Relaxed structures from a DFT study of Re on Zr's site in HfZrO4 (P21)

They can include metastable forms and reference structures, such as a clean host or a free molecule. Learned potentials proposed many of the starting structures, and made any amorphous part.

A periodic cell (Hf32O128ReZr31, charge -4, atomic moments summing to 1 μB), relaxed in r2SCAN with forces of up to 0.12 eV/Å left:
192
Lattice="10.1016 -10.1551 -0.0009 -10.1016 -10.1551 0.0009 -10.097 0 -10.5312" pbc="T T T"
Hf -16.57 -7.831 -10.488
Hf -19.033 -10.201 -10.358
Hf -13.973 -10.154 -10.381
Hf -8.921 -10.104 -10.362
Hf -14.001 -5.109 -10.363
Hf -13.949 -15.236 -10.339
Hf -8.982 -15.142 -10.309
Hf -3.838 -10.151 -10.349
Hf -8.909 -5.037 -10.339
O -7.984 -2 -9.959
O -2.903 -11.992 -9.869
O -2.891 -6.925 -9.866
O -12.963 -11.957 -9.83
O -7.892 -11.871 -9.836
O -12.912 -6.861 -9.816
O -7.887 -6.871 -9.829
O -7.793 -16.631 -9.702
O -5.253 -13.973 -9.363
O -10.211 -18.997 -9.302
O -10.468 -16.329 -9.306
O -10.308 -13.834 -9.297
O -15.241 -8.925 -9.317
O -5.232 -8.887 -9.332
O -10.276 -8.829 -9.314
O -10.298 -3.788 -9.324
O -5.241 -3.808 -9.339
O -15.375 -11.433 -9.175
O -0.317 -11.431 -9.216
O -5.171 -16.52 -9.099
O -5.232 -11.421 -9.108
O -10.294 -11.336 -9.143
O -10.26 -6.311 -9.113
O -5.236 -6.341 -9.116
O -13 -14.535 -8.594
O -2.878 -14.516 -8.603
O -7.941 -14.326 -8.607
O -2.845 -9.45 -8.61
O -12.952 -9.444 -8.618
O -7.935 -9.418 -8.594
O -7.953 -4.395 -8.578
Re -8.272 -18.286 -8.498
O 1.759 -10.234 -8.35
Zr -13.988 -12.67 -8.063
Zr -3.85 -12.693 -8.062
Zr -8.942 -12.593 -8.056
Zr -8.904 -7.573 -8.057
Zr -3.842 -7.614 -8.072
Zr -8.899 -2.428 -8.101
Zr -13.965 -7.613 -8.046
Zr -6.319 -15.271 -7.805
Zr -16.451 -10.118 -7.769
Zr -11.233 -15.251 -7.73
Zr -11.282 -10.103 -7.718
Zr -6.224 -10.134 -7.728
Zr -1.06 -10.059 -7.713
Zr -11.264 -5.033 -7.738
Zr -6.233 -5.047 -7.724
O -7.134 -17.105 -7.232
O -12.261 -11.953 -7.2
O -2.153 -11.97 -7.197
O -7.216 -11.931 -7.17
O -12.233 -6.894 -7.184
O -7.193 -6.906 -7.18
O -2.172 -6.912 -7.192
O -7.123 -2.002 -7.209
O -4.896 -13.962 -6.702
O -9.91 -13.89 -6.667
O -4.868 -8.877 -6.67
O -9.905 -8.843 -6.654
O -9.897 -3.769 -6.676
O -4.859 -3.801 -6.666
O -14.952 -8.86 -6.644
O -4.833 -16.485 -6.45
O -14.937 -11.409 -6.469
O -9.918 -11.366 -6.458
O -4.848 -11.415 -6.463
O 0.189 -11.412 -6.46
O 0.198 -8.867 -6.523
O -9.887 -6.312 -6.46
O -4.844 -6.336 -6.457
O 0.037 -6.204 -6.334
O -7.255 -14.507 -5.975
O -2.199 -14.474 -5.971
O -12.301 -9.384 -5.951
O -2.212 -9.399 -5.98
O -2.231 -4.279 -5.959
O 2.909 -9.499 -5.884
O -7.247 -9.394 -5.95
O -7.213 -4.39 -5.924
Hf -6.231 -17.774 -5.472
Hf -6.224 -12.702 -5.465
Hf -1.167 -12.674 -5.457
Hf -11.29 -12.674 -5.445
Hf -11.263 -7.584 -5.433
Hf -6.21 -7.593 -5.429
Hf -1.14 -7.594 -5.435
Hf -6.211 -2.534 -5.437
Hf -8.946 -15.22 -5.103
Hf -3.89 -15.222 -5.118
Hf -14.001 -10.127 -5.108
Hf -8.92 -10.132 -5.079
Hf -3.857 -10.142 -5.103
Hf 1.15 -10.106 -5.091
Hf -3.866 -5.07 -5.086
Hf -8.918 -5.05 -5.089
O -2.836 -17.01 -4.56
O -7.906 -11.952 -4.585
O 2.19 -11.988 -4.58
O -2.841 -11.949 -4.572
O -7.899 -6.878 -4.551
O 2.197 -6.881 -4.578
O -2.857 -1.774 -4.564
O -2.848 -6.849 -4.538
O -5.241 -13.953 -4.083
O -0.194 -13.938 -4.073
O -10.29 -8.859 -4.06
O -5.234 -8.873 -4.072
O -5.239 -3.801 -4.055
O -0.207 -3.786 -4.063
O -0.219 -8.851 -3.99
O 4.862 -8.859 -4.044
O -5.219 -16.486 -3.86
O -0.187 -16.474 -3.878
O -10.286 -11.4 -3.876
O -5.222 -11.43 -3.887
O -0.177 -11.399 -3.862
O 4.863 -11.4 -3.862
O -5.263 -6.347 -3.86
O -0.152 -6.327 -3.791
O -2.888 -19.579 -3.341
O -7.947 -14.531 -3.329
O -2.888 -14.521 -3.347
O 2.145 -14.546 -3.324
O -7.939 -9.459 -3.316
O -2.9 -9.461 -3.331
O 2.146 -9.44 -3.321
O -2.89 -4.352 -3.328
Zr -3.849 -17.74 -2.79
Zr -8.919 -12.677 -2.809
Zr -3.858 -12.682 -2.809
Zr 1.2 -12.671 -2.805
Zr -8.913 -7.577 -2.787
Zr -3.9 -7.59 -2.757
Zr 1.197 -7.586 -2.778
Zr -3.884 -2.519 -2.799
Zr -6.229 -15.217 -2.474
Zr -1.176 -15.205 -2.468
Zr -6.196 -10.166 -2.49
Zr -11.28 -10.123 -2.462
Zr -1.176 -10.114 -2.461
Zr 3.877 -10.113 -2.462
Zr -1.186 -5.064 -2.452
Zr -6.24 -5.108 -2.394
O -7.157 -12.072 -1.994
O -2.132 -17.042 -1.913
O -2.155 -11.967 -1.934
O 2.89 -11.939 -1.931
O -2.135 -6.924 -1.92
O 2.923 -6.913 -1.926
O -2.174 -1.817 -1.931
O -7.222 -6.979 -1.832
O -4.859 -13.963 -1.414
O 0.142 -13.91 -1.411
O -9.908 -8.857 -1.405
O -4.863 -8.907 -1.398
O 0.201 -8.856 -1.376
O 5.255 -8.863 -1.394
O -4.894 -3.778 -1.405
O 0.184 -3.794 -1.398
O -9.915 -11.415 -1.26
O -4.843 -16.486 -1.2
O 0.252 -16.458 -1.243
O -4.816 -11.441 -1.237
O 0.203 -11.386 -1.199
O 5.234 -11.394 -1.197
O -4.801 -6.307 -1.246
O 0.211 -6.322 -1.165
O -2.207 -14.463 -0.7
O 2.802 -14.403 -0.737
O -7.159 -9.7 -0.681
O -2.178 -9.407 -0.688
O 2.864 -9.379 -0.694
O 7.93 -9.429 -0.689
O 2.887 -4.394 -0.693
O -2.21 -4.349 -0.693
Hf -6.213 -12.702 -0.199
Hf 3.866 -12.674 -0.165
Hf -1.181 -12.649 -0.176
Hf -1.163 -7.588 -0.156
Hf 3.901 -7.594 -0.16
Hf -1.19 -2.528 -0.177
Hf -1.096 -17.718 -0.132

A periodic cell (Hf16O64ReZr15, charge +3), relaxed in HSE06 with forces of up to 0.20 eV/Å left:
96
Lattice="-0.0046 0 10.5321 10.0993 0 5.2652 -0.0023 10.1551 5.266" pbc="T T T"
O 2.1 0.929 1.988
Re 1.134 2.546 2.431
O 2.579 3.139 3.232
O 0.221 1.403 3.605
O 5.224 1.27 3.856
O 0.167 6.321 3.875
O 0.265 3.749 4.003
O 7.913 0.71 4.527
O 2.84 5.823 4.518
O 2.874 0.727 4.565
Hf 3.903 2.47 5.198
Hf 1.191 5.088 5.456
O 2.229 3.304 5.959
O 7.281 3.308 5.99
O 2.241 8.469 6.035
O 9.977 1.352 6.419
O 4.893 1.265 6.497
O 4.867 6.34 6.465
O 4.891 3.791 6.707
O 2.226 0.748 7.195
O 7.246 0.754 7.162
O 2.195 5.849 7.163
O 7.217 5.809 7.17
Zr 1.179 2.524 7.708
Zr 1.18 7.643 7.735
Zr 6.239 7.615 7.728
Zr 6.251 2.556 7.758
Zr 3.87 5.082 8.061
Zr 8.871 5.111 8.101
Zr 3.883 10.144 8.078
O 7.934 3.3 8.63
O 7.93 8.325 8.616
O 2.854 8.38 8.645
O 2.811 3.3 8.666
O 0.144 1.252 9.027
O 5.23 1.281 9.139
O 0.201 6.367 9.131
O 5.225 6.352 9.124
O 5.222 3.809 9.326
O 5.229 8.902 9.312
O 0.183 8.957 9.333
O 0.117 3.811 9.376
O 2.852 0.741 9.838
O 7.955 0.757 9.795
O 2.859 5.815 9.826
O 7.901 5.811 9.825
Hf 3.877 2.515 10.345
Hf 8.888 2.549 10.376
Hf 3.894 7.617 10.358
Hf 8.928 7.62 10.373
Hf 1.157 0.005 10.643
Hf 6.251 0.003 10.709
Hf 1.19 5.087 10.663
Hf 6.214 5.077 10.698
Hf 6.233 10.133 10.7
Hf 1.265 10.062 10.751
O 7.203 3.272 11.231
O 2.058 3.132 11.299
O 2.223 8.318 11.288
O 7.256 8.368 11.256
O 9.977 1.239 11.617
O 4.836 1.257 11.753
O 4.858 6.356 11.76
O 9.915 6.368 11.758
O 4.777 3.802 11.947
O 9.909 3.803 11.934
O 9.931 8.924 11.932
O 4.886 8.887 11.952
O 7.241 0.769 12.434
O 2.18 5.755 12.434
O 7.213 5.8 12.444
Zr 6.183 2.543 12.984
Zr 1.203 7.559 13.038
Zr 6.252 7.625 13.01
Zr 8.902 5.102 13.34
Zr 3.91 5.181 13.309
Zr 8.879 10.13 13.291
Zr 3.887 10.132 13.355
O 7.842 3.3 13.871
O 2.875 8.332 13.901
O 7.941 8.351 13.879
O 5.241 6.363 14.39
O 5.059 3.806 14.59
O 0.194 8.873 14.598
O 5.243 8.891 14.611
O 7.888 5.846 15.073
Hf 8.841 2.485 15.536
Hf 8.936 7.613 15.639
Hf 3.874 7.629 15.656
Hf 6.216 5.071 15.957
O 7.284 8.398 16.528
O 9.899 6.264 16.998
O 9.961 8.823 17.236
O 4.893 8.888 17.223
O 10.037 3.719 17.391
Zr 8.903 10.104 18.534

A periodic cell (Hf16O64ReZr15, charge +2, net moment 1 μB), relaxed in HSE06 with forces of up to 0.19 eV/Å left:
96
Lattice="-0.0046 0 10.5321 10.0993 0 5.2652 -0.0023 10.1551 5.266" pbc="T T T"
O 2.108 0.902 1.996
Re 1.176 2.55 2.426
O 2.645 3.183 3.312
O 0.262 1.345 3.718
O 5.232 1.27 3.849
O 0.172 6.324 3.857
O 0.284 3.749 3.979
O 2.849 5.827 4.53
O 2.893 0.711 4.578
O 7.92 0.727 4.551
Hf 3.879 2.493 5.153
Hf 1.194 5.079 5.439
O 2.222 3.297 5.993
O 7.272 3.306 5.983
O 2.233 8.455 6.023
O 4.881 1.275 6.483
O 9.952 1.342 6.481
O 4.867 6.345 6.466
O 4.883 3.798 6.698
O 2.202 0.742 7.196
O 7.239 0.74 7.178
O 2.192 5.836 7.167
O 7.225 5.804 7.173
Zr 1.178 2.534 7.721
Zr 6.247 2.55 7.745
Zr 1.179 7.637 7.733
Zr 6.238 7.614 7.732
Zr 8.918 0.012 8.048
Zr 3.868 5.08 8.065
Zr 8.897 5.087 8.073
Zr 3.881 10.151 8.079
O 7.943 3.278 8.614
O 7.93 8.332 8.612
O 2.861 8.366 8.631
O 2.826 3.288 8.674
O 0.162 1.259 9.078
O 5.226 1.279 9.132
O 5.226 6.349 9.121
O 0.191 6.356 9.121
O 5.232 3.804 9.323
O 0.179 8.923 9.331
O 5.229 8.898 9.32
O 0.143 3.811 9.351
O 2.85 0.74 9.847
O 7.952 0.748 9.813
O 2.858 5.806 9.831
O 7.911 5.799 9.818
Hf 8.925 2.542 10.349
Hf 3.888 2.515 10.354
Hf 3.881 7.616 10.364
Hf 8.924 7.612 10.365
Hf 1.152 0.009 10.673
Hf 1.17 5.089 10.679
Hf 6.223 5.071 10.696
Hf 1.223 10.114 10.713
Hf 6.232 10.142 10.704
O 7.224 3.264 11.227
O 7.246 8.354 11.242
O 2.087 3.157 11.327
O 2.207 8.341 11.266
O 4.849 1.255 11.748
O 9.949 1.254 11.673
O 9.923 6.363 11.743
O 4.857 6.348 11.754
O 4.804 3.8 11.943
O 9.913 3.809 11.919
O 9.926 8.918 11.938
O 4.88 8.889 11.955
O 7.236 0.745 12.448
O 2.179 5.78 12.434
O 7.219 5.798 12.442
Zr 6.206 2.539 12.984
Zr 1.193 7.588 13.017
Zr 6.248 7.626 13.007
Zr 3.887 5.144 13.312
Zr 8.906 5.092 13.33
Zr 3.873 10.142 13.345
O 7.874 3.283 13.875
O 2.869 8.339 13.894
O 7.933 8.356 13.874
O 5.231 6.356 14.382
O 5.107 3.806 14.587
O 0.193 8.879 14.602
O 5.237 8.89 14.608
O 7.889 5.835 15.07
Hf 8.877 2.508 15.581
Hf 3.874 7.63 15.648
Hf 8.924 7.617 15.627
Hf 6.213 5.074 15.959
Hf 6.245 10.152 15.974
O 7.265 8.379 16.519
O 9.897 6.298 16.991
O 4.887 8.889 17.227
O 9.943 8.853 17.227
O 10.037 3.756 17.314
Zr 8.912 10.126 18.562

A periodic cell (Hf16O64ReZr15, charge +1, net moment 2 μB), relaxed in HSE06 with forces of up to 0.11 eV/Å left:
96
Lattice="-0.0046 0 10.5321 10.0993 0 5.2652 -0.0023 10.1551 5.266" pbc="T T T"
O 2.154 0.893 1.949
Re 1.156 2.516 2.419
Zr 3.879 0.002 2.804
O 2.745 3.188 3.322
O 0.249 1.327 3.798
O 5.233 1.264 3.845
O 0.17 6.341 3.85
O 0.25 3.777 3.979
O 2.845 5.821 4.54
O 2.887 0.696 4.571
O 7.925 0.732 4.567
Hf 3.846 2.509 5.105
Hf 1.182 5.076 5.425
O 2.196 3.285 5.99
O 7.255 3.295 5.977
O 2.221 8.431 6.007
O 4.866 1.275 6.474
O 9.948 1.322 6.511
O 4.86 6.35 6.465
O 4.87 3.807 6.688
O 2.183 0.736 7.196
O 7.232 0.731 7.186
O 2.178 5.82 7.17
O 7.218 5.796 7.177
Zr 1.177 2.545 7.728
Zr 6.23 2.549 7.736
Zr 1.179 7.627 7.733
Zr 6.237 7.616 7.73
Zr 3.87 0 8.069
Zr 8.913 0.008 8.066
Zr 3.861 5.081 8.062
Zr 8.907 5.082 8.063
O 7.931 3.267 8.611
O 7.929 8.334 8.608
O 2.865 8.356 8.613
O 2.84 3.277 8.652
O 0.171 1.271 9.112
O 5.228 1.275 9.125
O 5.223 6.349 9.114
O 0.177 6.359 9.114
O 0.157 3.817 9.338
O 5.225 3.807 9.325
O 0.178 8.914 9.329
O 5.23 8.893 9.319
O 2.854 0.74 9.84
O 7.946 0.741 9.823
O 2.852 5.814 9.823
O 7.913 5.8 9.815
Hf 8.931 2.547 10.349
Hf 3.868 2.531 10.37
Hf 3.872 7.617 10.363
Hf 8.916 7.615 10.363
Hf 1.165 0.006 10.68
Hf 1.183 5.079 10.699
Hf 6.224 5.072 10.696
Hf 1.196 10.141 10.71
Hf 6.226 10.148 10.704
O 7.234 3.264 11.231
O 7.237 8.35 11.239
O 2.155 3.254 11.313
O 2.193 8.351 11.251
O 4.859 1.263 11.741
O 9.923 1.266 11.717
O 4.852 6.342 11.741
O 9.918 6.362 11.736
O 4.849 3.803 11.945
O 9.911 3.816 11.92
O 9.925 8.915 11.943
O 4.873 8.888 11.952
O 2.173 5.811 12.442
O 7.218 5.797 12.443
O 7.226 0.725 12.455
Zr 6.223 2.538 12.988
Zr 1.187 7.609 13.006
Zr 6.233 7.614 13.002
Zr 3.849 5.085 13.315
Zr 8.906 5.092 13.329
O 7.9 3.27 13.876
O 2.864 8.347 13.887
O 7.925 8.345 13.871
O 5.213 6.341 14.373
O 5.152 3.798 14.586
O 0.186 8.89 14.599
O 5.233 8.886 14.598
O 7.889 5.824 15.074
Hf 8.892 2.529 15.604
Hf 3.868 7.623 15.632
Hf 8.918 7.614 15.626
Hf 6.207 5.074 15.957
Hf 6.238 10.153 15.968
O 7.249 8.363 16.509
O 9.896 6.31 16.995
O 4.88 8.892 17.219
O 9.927 8.871 17.22
O 9.989 3.751 17.271
Zr 8.911 10.145 18.581

A periodic cell (Hf16O64ReZr15, net moment 3 μB), relaxed in HSE06 with forces of up to 0.18 eV/Å left:
96
Lattice="-0.0046 0 10.5321 10.0993 0 5.2652 -0.0023 10.1551 5.266" pbc="T T T"
O 2.182 0.647 1.949
Re 1.245 2.371 2.261
O 2.769 3.214 3.296
O 5.245 1.266 3.849
O 0.214 1.368 3.772
O 0.169 6.396 3.853
O 0.004 3.944 4.231
O 2.885 0.702 4.564
O 7.918 0.743 4.562
O 2.839 5.804 4.556
Hf 3.817 2.525 5.076
Hf 1.183 0.021 5.42
Hf 6.225 0.005 5.44
Hf 1.145 5.087 5.45
O 2.171 3.28 5.977
O 7.238 3.294 5.973
O 2.184 8.341 5.964
O 9.956 1.281 6.449
O 4.85 1.279 6.465
O 4.85 6.348 6.467
O 4.852 3.817 6.677
O 2.171 0.726 7.188
O 7.232 0.743 7.176
O 2.155 5.812 7.212
O 7.202 5.786 7.192
Zr 1.179 2.549 7.747
Zr 6.217 2.561 7.724
Zr 1.173 7.635 7.736
Zr 6.245 7.593 7.74
Zr 3.863 0.004 8.054
Zr 8.918 0.032 8.066
Zr 3.844 5.085 8.064
Zr 8.926 5.064 8.103
Zr 3.912 10.129 8.082
O 2.867 3.261 8.621
O 7.882 3.258 8.613
O 2.878 8.315 8.605
O 7.914 8.371 8.606
O 0.166 1.282 9.102
O 5.233 1.272 9.118
O 0.174 6.37 9.134
O 5.197 6.351 9.114
O 5.23 3.817 9.319
O 0.18 8.93 9.316
O 5.23 8.882 9.337
O 0.154 3.823 9.379
O 2.86 0.736 9.825
O 7.933 0.719 9.819
O 2.844 5.79 9.848
O 7.857 5.876 9.813
Hf 3.899 2.536 10.348
Hf 8.909 2.563 10.373
Hf 3.853 7.606 10.37
Hf 8.905 7.631 10.361
Hf 1.154 5.083 10.732
Hf 6.213 5.092 10.7
O 2.179 3.227 11.235
O 2.174 8.364 11.232
O 7.228 8.363 11.249
O 7.226 3.3 11.25
O 4.857 1.262 11.739
O 9.92 1.281 11.713
O 4.848 6.348 11.742
O 9.884 6.365 11.751
O 4.842 3.805 11.937
O 9.915 8.908 11.934
O 9.919 3.812 12.04
O 4.864 8.89 11.954
O 7.225 0.75 12.441
O 2.16 5.825 12.452
O 7.208 5.801 12.459
Zr 6.214 2.556 12.996
Zr 1.165 7.634 12.994
Zr 6.226 7.615 13.006
Zr 8.905 0.018 13.312
Zr 3.813 5.061 13.326
Zr 8.902 5.098 13.347
O 7.888 3.277 13.896
O 7.923 8.349 13.872
O 2.857 8.351 13.876
O 5.2 6.339 14.374
O 5.164 3.801 14.584
O 0.173 8.906 14.574
O 5.228 8.885 14.593
O 7.883 5.836 15.093
Hf 8.894 2.547 15.626
Hf 3.865 7.601 15.618
Hf 8.917 7.632 15.626
Hf 1.183 10.117 15.92
Hf 6.201 5.077 15.964
Hf 6.234 10.145 15.965
O 7.24 8.357 16.511
O 9.883 6.346 17.011
O 4.88 8.877 17.217
O 9.91 8.899 17.202
O 9.974 3.793 17.304

A periodic cell (Hf16O64ReZr15, charge -1, net moment 2 μB), relaxed in HSE06 with forces of up to 0.13 eV/Å left:
96
Lattice="-0.0046 0 10.5321 10.0993 0 5.2652 -0.0023 10.1551 5.266" pbc="T T T"
O 2.143 0.49 2.025
Re 1.242 2.294 2.129
O 2.82 3.177 3.245
O 0.196 1.353 3.778
O 5.245 1.266 3.855
O 0.177 6.414 3.851
O 2.892 0.693 4.584
O 7.897 0.756 4.556
O 2.844 5.785 4.552
Hf 3.809 2.529 5.047
Hf 1.167 0.036 5.406
Hf 6.22 0.011 5.449
Hf 1.148 5.093 5.453
O 2.174 8.32 5.947
O 2.163 3.274 5.957
O 7.236 3.286 5.971
O 9.799 1.227 6.491
O 4.83 1.285 6.467
O 4.853 6.349 6.461
O 4.855 3.823 6.673
O 2.154 0.719 7.199
O 7.182 0.716 7.201
O 2.16 5.807 7.212
O 7.206 5.782 7.19
Zr 6.211 2.555 7.719
Zr 1.184 7.645 7.724
Zr 6.255 7.59 7.741
Zr 1.186 2.557 7.752
Zr 3.855 0.014 8.064
Zr 8.906 0.028 8.081
Zr 3.854 5.093 8.059
Zr 8.938 5.062 8.095
Zr 3.916 10.114 8.094
O 2.887 3.259 8.596
O 7.885 3.254 8.601
O 2.897 8.283 8.608
O 7.919 8.378 8.605
O 0.159 1.316 9.122
O 5.232 1.273 9.122
O 0.176 6.382 9.129
O 5.207 6.351 9.108
O 5.239 3.82 9.318
O 0.176 8.923 9.319
O 5.235 8.876 9.346
O 0.175 3.841 9.374
O 10.078 3.974 9.512
O 7.915 0.715 9.827
O 2.858 0.761 9.836
O 2.853 5.8 9.839
O 7.867 5.887 9.804
Hf 3.904 2.552 10.352
Hf 8.921 2.553 10.359
Hf 3.852 7.605 10.378
Hf 8.921 7.649 10.361
Hf 1.176 0.038 10.725
Hf 1.167 5.102 10.734
Hf 6.234 5.092 10.698
O 7.25 3.298 11.248
O 2.267 3.361 11.229
O 2.165 8.373 11.223
O 7.227 8.363 11.246
O 4.836 1.263 11.748
O 9.912 1.289 11.726
O 4.859 6.341 11.727
O 9.886 6.363 11.748
O 4.899 3.808 11.937
O 9.908 8.891 11.943
O 9.934 3.818 12.045
O 4.854 8.889 11.96
O 7.215 0.738 12.445
O 7.221 5.804 12.457
O 2.166 5.869 12.456
Zr 6.229 2.549 13.002
Zr 6.215 7.607 13.005
Zr 1.158 7.665 12.999
Zr 8.91 0.032 13.333
Zr 3.785 5.008 13.306
Zr 8.917 5.104 13.346
O 7.901 3.28 13.896
O 7.911 8.327 13.88
O 2.859 8.358 13.871
O 5.194 6.327 14.361
O 5.186 3.796 14.584
O 0.173 8.945 14.585
O 5.22 8.882 14.598
O 7.891 5.825 15.097
Hf 8.917 2.561 15.634
Hf 3.851 7.592 15.61
Hf 8.915 7.63 15.627
Hf 6.199 5.074 15.958
Hf 6.218 10.145 15.971
O 7.233 8.351 16.508
O 9.88 6.353 17.019
O 4.882 8.872 17.222
O 9.899 8.913 17.201
O 9.986 3.784 17.274

A periodic cell (Hf16O64ReZr15, charge -2, net moment 1 μB), relaxed in HSE06 with forces of up to 0.20 eV/Å left:
96
Lattice="-0.0046 0 10.5321 10.0993 0 5.2652 -0.0023 10.1551 5.266" pbc="T T T"
Re 1.356 2.257 2.045
O 2.04 0.274 2.092
O 2.861 3.199 3.267
O 0.222 1.341 3.797
O 0.175 6.42 3.844
O 5.249 1.28 3.862
O 2.903 0.702 4.587
O 7.9 0.765 4.561
O 2.854 5.773 4.555
Hf 3.825 2.541 5.049
Hf 6.226 0.015 5.446
Hf 1.163 0.057 5.393
Hf 1.154 5.103 5.45
O 2.145 8.243 5.914
O 2.169 3.277 5.964
O 7.247 3.292 5.984
O 9.822 1.241 6.489
O 4.841 1.284 6.472
O 4.851 6.34 6.463
O 4.858 3.816 6.696
O 2.153 0.72 7.201
O 7.195 0.719 7.199
O 2.15 5.781 7.227
O 7.21 5.79 7.198
Zr 6.196 2.548 7.747
Zr 1.179 2.565 7.748
Zr 6.237 7.594 7.737
Zr 1.193 7.667 7.709
Zr 3.862 0.011 8.058
Zr 8.94 0.049 8.076
Zr 3.844 5.069 8.091
Zr 8.953 5.051 8.082
Zr 3.888 10.124 8.088
O 2.871 3.22 8.627
O 7.88 3.259 8.605
O 2.918 8.252 8.6
O 7.907 8.382 8.599
O 0.163 1.332 9.121
O 5.23 1.262 9.129
O 5.21 6.344 9.106
O 0.16 6.408 9.116
O 0.175 8.928 9.311
O 5.228 8.889 9.331
O 5.2 3.8 9.361
O 0.184 3.867 9.358
O 10.095 3.978 9.498
O 7.921 0.721 9.821
O 2.843 5.828 9.83
O 7.867 5.873 9.81
O 2.894 0.672 9.85
Hf 8.938 2.559 10.344
Hf 3.789 2.491 10.448
Hf 3.851 7.607 10.375
Hf 8.915 7.644 10.351
Hf 1.18 0.029 10.742
Hf 6.225 5.065 10.692
Hf 1.139 5.164 10.733
O 2.286 3.537 11.241
O 2.16 8.386 11.208
O 7.213 8.354 11.228
O 7.263 3.288 11.252
O 9.911 1.304 11.729
O 4.86 6.327 11.714
O 9.887 6.362 11.742
O 4.856 1.231 11.762
O 9.874 8.883 11.922
O 4.909 3.784 11.973
O 9.931 3.827 12.03
O 4.855 8.886 11.953
O 7.223 0.731 12.442
O 7.22 5.801 12.458
O 2.161 5.92 12.461
Zr 6.242 2.545 13.015
Zr 6.216 7.603 12.995
Zr 1.155 7.692 12.996
Zr 8.914 0.044 13.339
Zr 3.772 5.005 13.298
Zr 8.918 5.112 13.339
O 7.914 3.288 13.9
O 7.904 8.339 13.87
O 2.869 8.351 13.858
O 5.191 6.328 14.354
O 5.21 3.806 14.607
O 5.232 8.875 14.584
O 0.162 8.95 14.568
O 7.889 5.836 15.098
Hf 3.858 7.585 15.601
Hf 8.904 7.652 15.613
Hf 8.945 2.584 15.651
Hf 6.209 5.072 15.973
Hf 6.215 10.148 15.959
O 7.219 8.349 16.503
O 9.859 6.392 17.026
O 9.988 3.815 17.227
O 4.859 8.864 17.204
O 9.89 8.938 17.185

A periodic cell (Hf16O64ReZr15, charge -3), relaxed in HSE06 with forces of up to 0.11 eV/Å left:
96
Lattice="-0.0046 0 10.5321 10.0993 0 5.2652 -0.0023 10.1551 5.266" pbc="T T T"
Re 1.4 2.221 1.888
O 2.01 0.202 2.118
O 2.893 3.206 3.28
O 0.197 1.334 3.812
O 0.181 6.431 3.849
O 5.251 1.293 3.867
O 0.004 3.986 4.24
O 2.908 0.702 4.593
O 7.899 0.771 4.559
O 2.862 5.756 4.557
Hf 3.832 2.55 5.038
Hf 6.235 0.028 5.444
Hf 1.158 0.075 5.386
Hf 1.162 5.106 5.458
O 2.143 8.202 5.9
O 2.175 3.274 5.973
O 7.274 3.298 6.004
O 9.782 1.216 6.501
O 4.846 1.286 6.473
O 4.859 6.336 6.46
O 4.864 3.815 6.706
O 2.153 0.719 7.206
O 7.187 0.713 7.211
O 2.156 5.765 7.239
O 7.216 5.804 7.21
Zr 6.225 7.607 7.732
Zr 1.205 7.673 7.704
Zr 6.2 2.548 7.758
Zr 1.18 2.571 7.752
Zr 3.875 0.009 8.048
Zr 8.943 0.046 8.085
Zr 3.855 5.06 8.113
Zr 8.957 5.066 8.091
Zr 3.869 10.146 8.078
O 7.881 3.271 8.62
O 2.932 8.246 8.595
O 7.906 8.378 8.6
O 2.868 3.195 8.656
O 0.156 1.334 9.109
O 5.224 1.262 9.134
O 0.162 6.423 9.12
O 5.212 6.353 9.102
O 0.178 8.93 9.313
O 5.232 8.905 9.323
O 5.201 3.809 9.364
O 0.23 3.887 9.368
O 2.924 0.583 9.845
O 7.904 0.727 9.824
O 2.84 5.853 9.827
O 7.871 5.874 9.829
Hf 8.95 2.559 10.34
Hf 3.857 7.619 10.372
Hf 8.919 7.648 10.355
Hf 3.705 2.429 10.494
Hf 6.207 0.001 10.688
Hf 6.224 5.045 10.695
Hf 1.187 0.036 10.759
Hf 1.144 5.197 10.753
O 2.159 8.403 11.199
O 7.216 8.36 11.228
O 7.286 3.287 11.264
O 2.37 3.669 11.315
O 9.913 1.316 11.735
O 4.874 6.328 11.695
O 9.895 6.363 11.746
O 4.871 1.229 11.769
O 4.856 8.881 11.943
O 9.872 8.871 11.922
O 4.951 3.784 12.002
O 9.94 3.834 12.038
O 7.223 0.73 12.442
O 7.233 5.802 12.468
O 2.166 5.974 12.469
Zr 6.271 2.554 13.038
Zr 6.215 7.595 12.993
Zr 1.152 7.721 12.998
Zr 8.907 0.053 13.346
Zr 3.752 4.98 13.278
Zr 8.928 5.114 13.35
O 2.882 8.339 13.847
O 7.947 3.295 13.919
O 7.907 8.335 13.872
O 5.191 6.325 14.343
O 5.236 3.81 14.623
O 5.246 8.871 14.572
O 0.157 8.961 14.565
O 7.899 5.843 15.111
Hf 3.869 7.576 15.587
Hf 8.904 7.663 15.617
Hf 9.032 2.593 15.694
Hf 6.228 5.061 15.983
O 7.214 8.355 16.503
O 9.86 6.423 17.036
O 4.844 8.866 17.192
O 9.884 8.959 17.177
O 9.987 3.857 17.253
